Calculated properties

Task: estimate the hybrid DFT (HSE06) result for triclinic ZnScGaSe2STe (P1) (remark: doubtful: it includes the strain energy of another functional's geometry).
Answer: energy of mixing from ZnScGaSe3Te and ZnScGaS3Te in the P1 structure 3.010 meV/atom